PBEsol+D3(BJ) gives tetragonal HgCuAgSiSe₄ (space group I4̄) a calculated band gap of 0.00 eV. HSE06 gives Mn2Ru4SiGe (space group P4/mmm) a calculated band gap of 0.00 eV.